Computed values

Within r2SCAN+SOC, a neutral Sn vacancy (site 2 of 2) in GeSiCSn (Pm) (32-atom cell, from the pure elements) (remark: doubtful: it includes the strain energy of another functional's geometry) is found to have a formation energy of 0.52 eV.

A 2D sheet of PtSnZrS6 (No. 8) (1-layer-thick film) was studied in hybrid DFT (HSE06), where its electron affinity equals 4.88 eV.

Within hybrid DFT (HSE06), Al5B20C2N23 (No. 1) (intermediate pair configuration) is found to have a calculated widest gap near the Fermi level of 2.385 eV and a calculated gap between filled and empty levels of 1.357 eV.

Within DFT (r2SCAN), the (110) surface of Sc8AgGa2 (C2/m) (4.4 Å film) is found to have a surface energy of 1.22 J/m².

Within PBEsol+DMFT, a neutral hafnium vacancy (V_Hf) (next to 3 C and 3 N) in Cr2Hf4CN5 (No. 164) (48-atom simulation cell) is found to have a largest lasting moment of a d shell in the paramagnet of 2.830 μB and a largest instantaneous moment of a d shell of 3.086 μB.

Silver on the gold site (Ag_Au) in Cu4AuLa (No. 216) (1 in every 4 substituted) was studied in DFT (PBEsol), where its substitution energy equals 0.61 eV.

Ni8Ir2Fe (No. 12) was studied in DFT (r2SCAN) (remark: doubtful; without LO-TO splitting), where its highest zone-center phonon equals 268 cm⁻¹.

Neutral antisite cobalt on the iron sublattice (Co_Fe) in HfCoFeSi2 (No. 119) (25-atom simulation cell) was studied in hybrid DFT (HSE06), where its density of states within about 0.4 eV of the Fermi level equals 0.279 states/eV per atom.

Within PET-OMat-S (machine-learned potential), CdLiCsTe2 (No. 119) is found to have a volume of 35.3 Å³ per atom.

A neutral Ag vacancy (site 1 of 4) in Sr3Ag8Sn (Cm) (36-atom cell, from the pure elements) was studied in hybrid DFT (HSE06) (remark: doubtful: it includes the strain energy of another functional's geometry), where its formation energy equals 0.22 eV.

A neutral boron interstitial (B_i) in Pd4Y3Mg (No. 123) (32-atom simulation cell) was studied in DFT (r2SCAN), where its density of states within about 0.4 eV of the Fermi level equals 0.487 states/eV per atom.

Within DFT (PBEsol), Ni4Rh(110) (No. 87) (t_film = 11.9 Å) is found to have a mean distance to the nearest neighbour of 2.434 Å, a distance between the film's outermost nuclei of 10.83 Å and a shortest distance between two atoms of 2.397 Å.

Within SevenNet-l3i5 (machine-learned potential), Ti2CSb (No. 166) is found to have a bulk modulus of 130 GPa.

Within DFT (PBEsol), zinc on the ruthenium site (Zn_Ru) in marcasite-type ruthenium dinitride (1 in every 8 substituted) is found to have a lattice constant a of 4.038 Å, a lattice constant b of 4.849 Å, a lattice constant c of 2.722 Å, a mean distance from the doped site to its 6 nearest neighbours of 2.138 Å and a change in volume per atom of 1.036 %.

Within hybrid DFT (HSE06), VTlK2Se4(001) (No. 121) (t_film = 7.6 Å) is found to have a mean distance to the nearest neighbour of 2.589 Å, a distance between the film's outermost nuclei of 7.244 Å and a shortest distance between two atoms of 2.217 Å.

Within DFT (r2SCAN), Zr2Si (I4/mcm) is found to have a density of states within about 0.4 eV of the Fermi level of 0.523 states/eV per atom.

PdRu3Zr2Si3(110) (No. 38) (t_film = 5.3 Å) was studied in WC, where its work function equals 3.98 eV.

CsKAc2Cl8 (Imma) was studied in DFT (PBEsol), where its volume equals 31.8 Å³ per atom.

A film with its surfaces parallel to the (111) planes of Al2Ti6C (roughly 14 angstroms thick, using the ordered phase's crystallographic axes, outermost aluminum atoms replaced by cadmium) was studied in DFT (PBEsol), where its calculated band gap equals 0.00 eV.

Within DFT (PBEsol), IrScLiSb (No. 216) is found to have an elastic constant C44 of 96.47 GPa, a Poisson's ratio (Hill average) of 0.278, a longitudinal speed of sound in a polycrystal of 4.883 km/s, a transverse speed of sound in a polycrystal of 2.709 km/s and an elastic Debye temperature of 355.0 K.

Neutral antisite sulfur on the palladium sublattice (S_Pd) in coldwellite (Ag2Pd3S) (24-atom simulation cell) was studied in DFT (r2SCAN), where its density of states within about 0.4 eV of the Fermi level equals 0.312 states/eV per atom.

Within MS0, Cl substituting for O (4-fold site) in NaUO3 (Pnma) (1 in 24) (remark: doubtful: it includes the strain energy of another functional's geometry) is found to have a substitution energy of 3.60 eV.

Ba2SrFe2PbO9 (P-3m1) was studied in TM (remark: doubtful: it includes the strain energy of another functional's geometry), where its energy of mixing from Ba3Fe2PbO9 and Sr3Fe2PbO9 in the P-3m1 structure equals -2.461 meV/atom.

Within r2SCAN+rVV10, Ru substituting for In in wolframite-type InVO4 (P2/c) (1 in 8) is found to have a net spin moment of the cell of 1 μB and a largest spin moment on one atom of 0.716 μB.